DFT results

An In atom (bonded to 6 O; 2.89 Å from the defect) at an O vacancy (charge 0; the missing O was bonded to 2 In, 1 Ga and 1 Zn; nearest metals Ga at 1.4 Å, Zn at 1.6 Å, In at 2.5 Å, In at 2.9 Å and Ga at 3.1 Å) in amorphous InGaZnO4 of low density (5.53 g/cm³) was studied in HSE06 on r2SCAN geometries (remark: such values missed their lab check, which had only other elements; a learned potential made the glass), where its quadrupole coupling constant C_Q of ¹¹⁵In equals 252 MHz.